Simulation summary

crystal	functional	remark	index of refraction at 1550 nm
non-crystalline Ge$_{0.3}$As$_{0.15}$Se$_{0.55}$	r²SCAN with HSE06's shift	a learned potential made the glass	2.876
amorphous Ge43Se57	r²SCAN with HSE06's shift	a learned potential made the glass	3.022
non-crystalline Si$_{0.15}$As$_{0.05}$Te$_{0.5}$S$_{0.3}$	r²SCAN with HSE06's shift	a learned potential made the glass	3.359
non-crystalline Sb$_{0.55}$P$_{0.15}$Te$_{0.23}$S$_{0.07}$	r²SCAN with HSE06's shift	a learned potential made the glass	5.642
non-crystalline Sb$_{0.52}$Te$_{0.09}$S$_{0.39}$	r²SCAN with HSE06's shift	a learned potential made the glass	4.006
non-crystalline Sb$_{0.06}$Te$_{0.67}$Se$_{0.27}$	r²SCAN with HSE06's shift	a learned potential made the glass	4.654
non-crystalline Ge$_{0.27}$Te$_{0.38}$Se$_{0.35}$	r²SCAN with HSE06's shift	a learned potential made the glass	3.311
non-crystalline Ge$_{0.13}$Sb$_{0.25}$Te$_{0.42}$Se$_{0.2}$	r²SCAN with HSE06's shift	a learned potential made the glass	4.019